Formula  System  Theory  new W-N bond length in the product [Å]  new H-N bond length in the product [Å]
β-Si$_3$N$_4$(0001) with NH$_2$ at 6.0 × 10¹⁴ cm⁻² and NH at 6.0 × 10¹⁴ cm⁻²  reaction N-W(NtBu)2(NMe2)* + N2H4 → N-W(NtBu)2(NHNH2)* + HNMe2 (co-reactant's ligand exchange; following N-H* + W(NtBu)2(NMe2)2 → N-W(NtBu)2(NMe2)* + HNMe2; the grafted W is bonded to one NH of the surface), 1.50 nm² surface cell  r²SCAN+rVV10  1.95  1.03